When one impact of a neutral 5 eV H atom on adsorbate-free buckled-dimer Si(100)-p(2×2) surface (incident along the normal, on a line that passes 1.79 Å from Si at the top and 0.84 Å from Si 1.4 Å below the top, slab at 0 K) is calculated with r²SCAN molecular dynamics (remark: not checked against measurements; the slab is thin for this impact; one trajectory, not a mean), the exit angle of the transmitted H (from the normal) is 21 degrees and the scattering angle of the transmitted H (from its incident direction) is 21 degrees.